First-principles data

We ran AM05 on Sn-site Pb (Pb_Sn) in wurtzstannite Cu₂ZnSnS₄ (substitution level 1/4) and found that its computed maximum bandgap in the neighbourhood of the Fermi energy is 0.677 eV and its computed energy of the lowest unoccupied state relative to the highest occupied state is 0.000 eV.
We ran HSE on the (010) surface of Ca2CdSb2 in Pnma (9.2 Å film) and found that its computed band gap is 1.11 eV.
We ran HSE12s on Ir₂RhAl₈(001) in Immm (11.4-Å-thick slab) and found that its electron work function is 4.73 eV.
When PtPdNi₂Si₂Ge₂ in Pm is calculated with GGA-PBEsol, the cell volume per atom is 14.0 Å3/atom.
We ran HSE on epsilon-W₂C(11-20) (7.8-Å-thick slab) (remark: doubtful: it includes the strain energy of another functional's geometry) and found that its γ_surf is 3.61 J m⁻².
We ran SevenNet-0 (machine-learned potential) on Ti3PdAl2 in Cmmm and found that its E_form is -0.53 eV atom⁻¹.
We ran PET-OMat-S (machine-learned potential) on Tl₂ZnSnSe₄ in I-42m (remark: without LO-TO splitting) and found that its highest-frequency Γ mode without LO–TO splitting is 235 cm⁻¹.
We ran GGA-PBEsol on Mg₃Y₄Ag in P4/mmm and found that its near-Fermi-level density of states (DOS, window half-width ≈ 0.4 eV) is 1.002 states/eV per atom.
When the (010) surface of NbPd2 in Immm (7.8 Å film) is calculated with HSE (remark: doubtful: it includes the strain energy of another functional's geometry), the γ_surf is 2.41 J m⁻².
When MnGaGe in P4/nmm is calculated with r²SCAN, the elastic constant C13 is 27.58 GPa, the elastic constant C33 is 191.9 GPa, the elastic constant C44 is 61.68 GPa, the max. atomic spin moment ms is 3.308 μ_B, the Poisson's ratio (Voigt–Reuss–Hill average) is 0.113 and the longitudinal sound speed in the polycrystalline material is 4.128 km/s. Experiment gives it an ordered moment of 1.66 μB (Cu2Sb type, for Mn, M(I) site).
When Se-site S (S_Se) in Au₃VSe₄ in P-43m (substitution level 1/16) is calculated with GGA-PBEsol, the ΔE_sub is -0.17 eV.
We ran GGA-PBEsol on the (100) surface of CaPdPtGe2 in P4/nmm (6.5 Å film) and found that its γ_surf is 1.09 J m⁻².
We ran OFR2 on Hf10MoGe5 in Pm (middle pair) and found that its near-Fermi-level density of states (DOS, window half-width ≈ 0.4 eV) is 0.659 states/eV per atom.
When MnIr₂Al₄ in R-3m is calculated with MACE-MPA-0 (machine-learned potential), the cell volume per atom is 15.0 Å3/atom.
When BaSr₂Lu₂O₅Te in I4mm is calculated with HSE, the volumetric mass density is 6.719 g/cm^3, the average nearest-neighbor distance ⟨dNN⟩ is 2.426 Å, the unit cell dimension a is 6.108 Å, the lattice parameter c is 23.05 Å, the mean interatomic distance between strontium and its 4 nearest neighbouring atoms is 2.668 Å and the mean interatomic distance between barium and its 4 nearest neighbouring atoms is 2.872 Å.
When a neutral missing Hg atom (v_Hg) in Na₂HgSe₂ in I4/mmm (25-atom cell, chemical potentials of the pure elements) is calculated with MACE-MPA-0 (machine-learned potential), the defect formation enthalpy ΔHf is 1.92 eV.